Simulation summary

Task: estimate the DFT-PBE result for Hf2GeSn [P3m1].
Answer: formation enthalpy 0.4 eV/atom

Q: What does PBE+D3(BJ) give for NaH2AlCO5 [#74]?
A: The formation enthalpy is -1.9 eV/atom.
Experiment gives it a formation enthalpy of -1964 kJ/mol, or -2.0355 eV/atom (dawsonite, 298.15 K).